Task: estimate the Quantum ESPRESSO (PBE) result for 3.3 µm of 4H-BN, doped to 7e15 cm⁻³ (remark: an upper limit).
Answer: log10 of the tunneling current at the breakdown voltage -20 A/cm²